{"formula": "AlB2-type NbB2", "sg": "P6/mmm", "case": "r2SCAN structure", "xc": "DFT (PBEsol)", "areal ballistic conductance for transport normal to the (0001) plane [×10¹⁵ S/m²]": 1.26, "areal ballistic conductance for transport normal to the (10-10) plane [×10¹⁵ S/m²]": 1.24, "areal ballistic conductance for transport normal to the (11-20) plane [×10¹⁵ S/m²]": 1.25, "areal ballistic conductance for transport normal to the (10-11) plane [×10¹⁵ S/m²]": 1.24}
{"formula": "BaPdAs", "sg": "P-6m2, hexagonal", "case": "relaxed using the r2SCAN functional", "xc": "HSE06 hybrid DFT", "remark": "without dispersion, so weakly bound layers or chains may lie too far apart", "areal ballistic conductance for transport normal to the (0001) plane [×10¹⁵ S/m²]": 0.0892, "areal ballistic conductance for transport normal to the (10-10) plane [×10¹⁵ S/m²]": 0.472, "areal ballistic conductance for transport normal to the (11-20) plane [×10¹⁵ S/m²]": 0.480, "areal ballistic conductance for transport normal to the (10-11) plane [×10¹⁵ S/m²]": 0.378}